{"formula": "monoclinic SnSi6", "sg": "C2/m", "case": "neutral V_Si center (site 2 of 6), silicon-rich, 42 atoms/cell", "xc": "PBEsol", "remark": "doubtful", "E_form [eV]": 3.08}
{"formula": "(11-20) rhombohedral Sc2SiS surface", "sg": "R-3m", "case": "3.7 Å thick", "xc": "r2SCAN+rVV10", "ionization energy [eV]": 4.42}
{"formula": "tetragonal MoW2Ta", "sg": "P4mm", "case": "neutral Ta_W center (8-fold site), periodic cell with 32 atoms", "xc": "r2SCAN+D3(BJ)-ATM", "electronic density of states near the Fermi level (within about 0.4 eV) [states/eV per atom]": 0.423}
{"formula": "(101) tetragonal ordered Hf2Sn0.5Ge0.5 surface", "sg": "P4/mcc", "case": "6.3 Å thick", "xc": "optPBE-vdW", "remark": "doubtful: it includes the strain energy of another functional's geometry", "E_surf [J/m2]": 1.75}
{"formula": "(100) Ge-III surface", "case": "5.9 Å layer with hydrogen surface passivation", "xc": "LAK", "ionization energy [eV]": 5.37}
{"formula": "tetragonal Al6GaYN8", "sg": "P-42m", "case": "neutral V_Al center (site 2 of 3), 32-atom supercell, elemental reference states", "xc": "HSE06", "remark": "doubtful: it includes the strain energy of another functional's geometry", "E_form [eV]": 8.62}
{"formula": "L12 Co3V", "case": "Pd_V center, 1 in every 8 substituted", "xc": "PBEsol", "electronic density of states near the Fermi level (within about 0.4 eV) [states/eV per atom]": 1.239}
{"formula": "orthorhombic VOF", "sg": "Pnma", "xc": "MS1", "remark": "doubtful: it includes the strain energy of another functional's geometry", "enthalpy of formation [eV per atom]": -2.83}